Simulation summary

Ag₂InAlSe₄ (I4̄) (temperature: 300) was studied in r2SCAN, where its lattice thermal conductivity along the most conductive direction at 300 K (BTE, r2SCAN) equals 0.70 W/(m K), its isotropic average of the lattice thermal conductivity tensor at 300 K without isotopic disorder (phonon Boltzmann equation, r2SCAN meta-GGA) equals 0.66 W/(m K), its four-phonon contribution to the total scattering rate of heat-carrying phonons at 300 K (BTE, r2SCAN) equals 33.9 %, its phonon mean free path at which the normalized cumulative κ_L reaches 0.5 (BTE with r2SCAN, T = 300 K) equals 19.6 nm, its κ_ph,a (300 K, r2SCAN BTE) equals 0.70 W/(m K) and its lattice thermal conductivity along the b axis at 300 K (BTE, r2SCAN) equals 0.70 W/(m K).
Sr₂CaO₃ (Fddd) was studied in r2SCAN, where its lattice thermal conductivity along the most conductive direction at 300 K (BTE, r2SCAN) equals 6.66 W/(m K).
Mg3CdSe4 (P-43m) was studied in r2SCAN, where its lattice thermal conductivity along the most conductive direction at 300 K (BTE, r2SCAN) equals 9.35 W/(m K).
Within r2SCAN, Cu₂CdSiSe₄ (I4̄2m) (temperature: 300) is found to have a lattice thermal conductivity along the most conductive direction at 300 K (BTE, r2SCAN) of 3.52 W/(m K), an isotropic average of the lattice thermal conductivity tensor at 300 K without isotopic disorder (phonon Boltzmann equation, r2SCAN meta-GGA) of 3.40 W/(m K), a four-phonon contribution to the total scattering rate of heat-carrying phonons at 300 K (BTE, r2SCAN) of 17.2 %, a phonon mean free path at which the normalized cumulative κ_L reaches 0.5 (BTE with r2SCAN, T = 300 K) of 134.8 nm, a κ_ph,a (300 K, r2SCAN BTE) of 3.52 W/(m K) and a lattice thermal conductivity along the b axis at 300 K (BTE, r2SCAN) of 3.52 W/(m K).
CdSiP₂ chalcopyrite was studied in r2SCAN+rVV10, where its lattice thermal conductivity along the most conductive direction at 300 K (BTE, r2SCAN) equals 13.20 W/(m K).
BeGeP₂ (I4̄2d) was studied in r2SCAN+rVV10, where its lattice thermal conductivity along the most conductive direction at 300 K (BTE, r2SCAN) equals 69.01 W/(m K).
Within r2SCAN+rVV10, K₂MgTe₂ (Ibam) is found to have a lattice thermal conductivity along the most conductive direction at 300 K (BTE, r2SCAN) of 1.35 W/(m K).
Within r2SCAN, CuGeAsTe (Pca2₁) (temperature: 300) (remark: without scattering by electrons) is found to have a lattice thermal conductivity along the most conductive direction at 300 K (BTE, r2SCAN) of 7.31 W/(m K), an isotropic average of the lattice thermal conductivity tensor at 300 K without isotopic disorder (phonon Boltzmann equation, r2SCAN meta-GGA) of 7.27 W/(m K), a κ_ph,a (300 K, r2SCAN BTE) of 6.85 W/(m K), a lattice thermal conductivity along the b axis at 300 K (BTE, r2SCAN) of 7.31 W/(m K) and a lattice thermal conductivity κ_L in the c direction at 300 K from the phonon BTE with the r2SCAN functional of 7.27 W/(m K).